## near-interface Si2O≡Si• center with added F in HfSiO$_{4}$/Si(001), 0.6 Å into the Si from interface 2, the lower (001) face of Si against HfSiO4
HSE06 hybrid DFT results
remark: one site in one model; the site was built around H, so may be tight; a lower structure may be missing; not checked against measurements
binding energy (positive if bound) relative to a free F atom (charge 0 before and after): 5.96 eV
binding energy (positive if bound) relative to a free F atom (Fermi level at the VBM of Si): 5.59 eV
binding energy (positive if bound) relative to a free F atom (Fermi level at mid-gap of Si): 5.96 eV
binding energy (positive if bound) relative to a free F atom (Fermi level at the CBM of Si): 5.96 eV

## missing O atom with added F near the SiO$_{2}$/Si(001) interface (model 3), 1.8 Å into the amorphous SiO2 from interface 1
r2SCAN meta-GGA results
remark: one site in one model; not checked against measurements
binding energy (positive if bound) relative to a free F atom (Fermi level at the VBM of Si): 5.09 eV
binding energy (positive if bound) relative to a free F atom (Fermi level at mid-gap of Si): 4.71 eV

## oxygen vacancy with an added fluorine atom near the interface of amorphous Al$_{2}$O$_{3}$ deposited on monolayer WSe$_{2}$, 1.7 Å into the amorphous Al2O3 from interface 1
HSE06+D3(BJ) results
remark: one site in one model; a lower structure may be missing; not checked against measurements
binding energy (positive if bound) relative to a free F atom (Fermi level at the VBM of monolayer WSe2): 6.59 eV

## oxygen vacancy with incorporated fluorine near the interface between amorphous Al$_{2}$O$_{3}$ and the amorphous SiO$_{2}$ beneath it, 5.2 Å into the amorphous Al2O3 from interface 1
HSE06 hybrid DFT results
remark: one site in one model; includes a wider rearrangement of the stack; not checked against measurements
binding energy (positive if bound) relative to a free F atom (charge +1 before and after): 7.61 eV

## regular Si-Si bond with added F near the interface of Si$_{4}$O$_{5}$N$_{2}$ on Si(001), 0.1 Å into the amorphous Si4O5N2 from interface 2
r2SCAN meta-GGA results
remark: one site in one model; a lower state of another sort isn't counted; not checked against measurements
binding energy (positive if bound) relative to a free F atom (Fermi level at the VBM of Si): 4.13 eV

## F-containing O vacancy near the interface of Al$_{2}$O$_{3}$ on an As-terminated In$_{0.5}$Ga$_{0.5}$As(001) surface, 5.2 Å into the amorphous Al2O3 from interface 1, the upper As-terminated (001) face of In0.5Ga0.5As against Al2O3
HISS results
remark: one site in one model; not checked against measurements
binding energy (positive if bound) relative to a free F atom (charge +1 before and after): 7.00 eV

## C_Si + F near the 4H-SiC/SiO$_{2}$ interface (polar faces), 0.8 Å into the 4H-SiC from interface 1, the Si face, (0001), of 4H-SiC against SiO2
HSE06 hybrid DFT results
remark: one site in one model; includes a wider rearrangement of the stack; its depth differs with its charge; not checked against measurements
binding energy (positive if bound) relative to a free F atom (charge +1 before and after): 6.25 eV

## V_N+F near the h-BN/1L-WSe$_{2}$ interface, 1.9 Å into the h-BN from interface 1
r²SCAN+rVV10 results
remark: one site in one model; includes a wider rearrangement of the stack; not checked against measurements
binding energy (positive if bound) relative to a free F atom (charge +1 before and after): 4.11 eV

## oxygen vacancy with incorporated fluorine near the interface between amorphous La$_{2}$O$_{3}$ and the amorphous SiO$_{2}$ beneath it, 0.5 Å into the amorphous La2O3 from interface 1
r2SCAN meta-GGA results
remark: one site in one model; a nearby site is lower; a lower state of another sort isn't counted; a lower structure may be missing; not checked against measurements
binding energy (positive if bound) relative to a free F atom (Fermi level at the VBM of amorphous La2O3): 6.47 eV

## As vacancy–F complex in the interface region of Al$_{2}$O$_{3}$ on the As-terminated (001) surface of GaAs, 0.7 Å into the GaAs from interface 1, the upper As-terminated (001) face of GaAs against Al2O3
HSE06 hybrid DFT results
remark: one site in one model; includes a wider rearrangement of the stack; the defect moves or rebonds away from this site; its depth differs with its charge; not checked against measurements
binding energy (positive if bound) relative to a free F atom (Fermi level at mid-gap of GaAs): 6.29 eV
binding energy (positive if bound) relative to a free F atom (Fermi level at the CBM of GaAs): 5.66 eV

## V_N + F near the Al$_{2}$O$_{3}$/Al$_{0.25}$Ga$_{0.75}$N(0001) interface, 1.5 Å into the Al0.25Ga0.75N from interface 1, the Ga face, (0001), of Al0.25Ga0.75N against Al2O3
HISS results
remark: one site in one model; the defect moves or rebonds away from this site; not checked against measurements
binding energy (positive if bound) relative to a free F atom (charge +2 before and after): 4.70 eV
binding energy (positive if bound) relative to a free F atom (charge +1 before and after): 3.45 eV
binding energy (positive if bound) relative to a free F atom (Fermi level at mid-gap of Al0.25Ga0.75N): 4.46 eV

## interfacial N dangling bond backed by two Ga and one Al, with F added, in Si$_{3}$N$_{4}$ on the polar faces of Al$_{0.25}$Ga$_{0.75}$N, 1.0 Å into the Al0.25Ga0.75N from interface 2, the N face, (000-1), of Al0.25Ga0.75N against Si3N4
r2SCAN meta-GGA results
remark: one site in one model; the defect moves or rebonds away from this site; the site was built around H, so may be tight; a lower structure may be missing; the passivant doesn't stay bonded at the defect; its depth differs with its charge; not checked against measurements
binding energy (positive if bound) relative to a free F atom (charge -1 before and after): 3.53 eV
binding energy (positive if bound) relative to a free F atom (Fermi level at mid-gap of Al0.25Ga0.75N): 3.72 eV
binding energy (positive if bound) relative to a free F atom (Fermi level at the CBM of Al0.25Ga0.75N): 5.17 eV